Simulation summary

| formula | functional | remark | result |
|---|---|---|---|
| hexagonal BN(0001) on top of KHoS₂(0001) | r2SCAN+rVV10 | - | work of separation (WoS) 0.178 J/m2; shortest interfacial contact distance 3.27 Å; interface dipole potential step ΔV 0.167 eV |
| P63/mmc WSe2(0001) on F-43m GaSb(111)A | r2SCAN+rVV10 | - | work of separation (WoS) 0.332 J/m2; shortest interfacial contact distance 3.42 Å; interface dipole potential step ΔV -0.114 eV |
| PtCoO₂(0001) on top of Pt₂Ge(112̄1) | r2SCAN+rVV10 | - | work of separation (WoS) 4.50 J/m2; shortest interfacial contact distance 2.43 Å; CPD -0.181 eV |
| Pa-3 RuS2(100) on Cmcm Sr3Sn2O7(100) | r2SCAN+rVV10 | - | work of separation (WoS) 0.983 J/m2; shortest interfacial contact distance 2.56 Å; interface dipole potential step ΔV 2.09 eV |
| body-centered cubic W(110) on top of SrCO₃(001) | r2SCAN+rVV10 | this method failed a lab check: work of separation | work of separation (WoS) 0.551 J/m2 |
| HgCdO₂(100) on top of ScPtSb(110) | r2SCAN+rVV10 | - | work of separation (WoS) 1.96 J/m2; shortest interfacial contact distance 2.00 Å; interface dipole potential step ΔV 0.642 eV |
| Pmmn Ag3Sn(100) on R-3m Sr3P2O8(0001) | r2SCAN+rVV10 | this method failed a lab check: work of separation | work of separation (WoS) 0.419 J/m2 |
| WN(0001) on top of TiSi(210), fit 3 | r2SCAN+rVV10 | - | work of separation (WoS) 4.82 J/m2; shortest interfacial contact distance 2.38 Å; CPD 0.849 eV |
| tetragonal BaTiO₃(100) on top of WSe₂(0001) | r2SCAN+rVV10 | - | work of separation (WoS) 0.519 J/m2; shortest interfacial contact distance 2.96 Å |
| TaB₂(101̄1) on top of NdRhO₃(100) | r2SCAN+rVV10 | this method failed a lab check: work of separation | work of separation (WoS) 2.87 J/m2 |
| In(001) on top of YPt₂(100), fit 2 | r2SCAN+rVV10 | - | work of separation (WoS) 2.65 J/m2; shortest interfacial contact distance 2.63 Å; CPD 0.114 eV |
| HgCdO₂(100) on top of PbF₂(111) | r2SCAN+rVV10 | - | work of separation (WoS) 0.765 J/m2; shortest interfacial contact distance 2.33 Å; interface dipole potential step ΔV 0.182 eV |
| I4/mcm SrS2(112) on P63/mmc MoSe2(0001) | r2SCAN+rVV10 | - | work of separation (WoS) 0.429 J/m2; shortest interfacial contact distance 2.94 Å; interface dipole potential step ΔV -0.361 eV |
| PdSe(001) on top of CaHBr(001) | r2SCAN+rVV10 | - | work of separation (WoS) 0.357 J/m2; shortest interfacial contact distance 2.68 Å; interface dipole potential step ΔV 0.598 eV |
| BaMgF₄(010) on top of CaCrO₄(101) | r2SCAN+rVV10 | - | work of separation (WoS) 0.864 J/m2; shortest interfacial contact distance 2.21 Å; interface dipole potential step ΔV 1.37 eV |
| trigonal Si₃N₄(101̄0) on top of orthorhombic CaSnO₃(001) | r2SCAN+rVV10 | - | work of separation (WoS) 4.14 J/m2; shortest interfacial contact distance 1.66 Å; interface dipole potential step ΔV 4.26 eV |
| tetragonal GeO₂(100) on top of Bi₂Se₃O₁₀(111̄) | r2SCAN+rVV10 | - | work of separation (WoS) 0.610 J/m2; shortest interfacial contact distance 1.97 Å; interface dipole potential step ΔV 0.896 eV |
| TiN(001) on ZrO2(101) (tetragonal zirconia structure) | r2SCAN+rVV10 | this method failed a lab check: a work of adhesion's change between two substrates | interfacial cleavage energy 1.49 J/m2; interfacial work of adhesion (bounded above by 2γ of the metal) 1.49 J/m2; Young's contact angle 99.3 ° |
| HfTe₂(0001) on top of Hf₃Al₃C₅(0001), fit 2 | r2SCAN+rVV10 | - | work of separation (WoS) 1.36 J/m2; shortest interfacial contact distance 2.76 Å; CPD 1.47 eV |
| cubic PbTiO₃(100) on top of Si(100), fit 3 | r2SCAN+rVV10 | - | work of separation (WoS) 3.54 J/m2; shortest interfacial contact distance 1.67 Å |
| Pt(100) on top of Sb₂Se₃(100) | r2SCAN+rVV10 | this method failed a lab check: work of separation | work of separation (WoS) 2.27 J/m2 |
| Al(100) on top of BaHBr(001) | r2SCAN+rVV10 | this method failed a lab check: work of separation | work of separation (WoS) 0.260 J/m2 |
| Pt(111) on top of Sr₄As₂O(001) | r2SCAN+rVV10 | this method failed a lab check: work of separation | work of separation (WoS) 1.87 J/m2 |
| film of Ni(001) on LaInO₃(100) | r2SCAN+rVV10 | this method failed a lab check: a work of adhesion's change between two substrates | interfacial cleavage energy 2.05 J/m2; interfacial work of adhesion (bounded above by 2γ of the metal) 2.05 J/m2; Young's contact angle 107 ° |